formula, case, functional, remark, result
manganese diffusion along the Σ=5 (001) twist boundary of face-centred cubic Cu, -, DFT (PBEsol), the same calculation in r2SCAN missed its lab check, substitutional Mn energy relative to the most stable Mn site there 0.00 eV; energy of the Mn_Cu–V_Cu pair relative to the most stable Mn state there 0.64 eV
"Mn transport along the coincidence interface of Cu(111) with α-Al2O3(0001), Al-terminated", "surface cell ratio 13:4, misorientation 13.9°, ε1 = -4.2% and ε2 = -4.2% in Al2O3", DFT (PBEsol), the same calculation in r2SCAN missed its lab check; an idealized interface; the cell's two interfaces act on each other across the thin layer, "substitutional Mn energy relative to the most stable Mn site there 0.00 eV; ΔE_int for Mn (interstitial or interstitialcy, relative to the most stable Mn state there) 0.66 eV"